First-principles data

ωB97M-V/SMD//B3LYP-D4 with no outer waters gives [Mn(C2O4)(H2O)4]⁺(aq) (octahedral, quintet, ligand bound by 2 carboxyl O; ligand, in any protonation state: oxalate) a Mn–O(carboxyl) Wiberg bond index of 0.50, a lowest Mn–O(H2O) WBI of 0.16 and a max. WBI(Mn–OH2) of 0.28.